ZrO2 (P42/nmc) was studied in GW (G₀W₀@PBE), where its computed band gap equals 5.54 eV. Measurements on it find a band gap of 5.8 eV (tetragonal).
Within GGA-PBEsol, ordered Cs0.5K2.5As (P3m1) (in the unit cell of CsK5P2) (remark: doubtful: the gap is so narrow that the bands may be crossed or inverted) is found to have a computed band gap of 0.13 eV.
ordered ScInSe1.5Te1.5 (Pm) (under 4 GPa pressure) was studied in r²SCAN, where its computed band gap equals 0.00 eV.
Pt2LaCaSi4 (Amm2) (in the unit cell of CaLaNi2Si4) was studied in HSE, where its computed band gap equals 0.00 eV.
Within vdW-DF3-opt1, Sn2PbSrK2O7 (P3) is found to have a computed band gap of 2.70 eV.
Sn2PdAg5 (R3m) was studied in HSE, where its computed band gap equals 0.00 eV.
Hg3SeTe2 (I-4m2) was studied in LDA, where its computed band gap equals 0.00 eV.
Zn3Sn2Se2Te3 (Imm2) was studied in HSE, where its computed band gap equals 0.00 eV.
Within HSE06+D3, LaFBr2 (P63/mmc) (in the unit cell of LaFI2) is found to have a computed band gap of 5.39 eV.
C8H6N2O2S4 (P-1) (at 6 GPa) was studied in HSEsol, where its computed band gap equals 1.24 eV.
B2 CdO was studied in HSEsol, where its computed band gap equals 0.00 eV. In the lab, CdO (Fm-3m) shows an optical gap of 2.1 eV (mostly optical data, may exceed electronic gap).
Within GGA-PBEsol, VTi3C2P2 (P-3m1) (ε_[0001] = +1.2%, uniaxial) is found to have a computed band gap of 0.00 eV.
Within GGA-PBEsol, Ni5PtCoPd3 (Pm) ((001) biaxial strain, ε∥ = +3%, ε⊥ = 0) is found to have a computed band gap of 0.00 eV.
Ca4MgZn3Ge4 (Imm2) (on the lattice of Ba4MgZn3Ge4) was studied in GGA-PBEsol, where its computed band gap equals 0.00 eV.
Within HSE, HgAl4As4Se (R3m) is found to have a computed band gap of 1.92 eV.
WMo3Se8 (P-6m2) was studied in evGW0@r²SCAN, where its computed band gap equals 1.30 eV.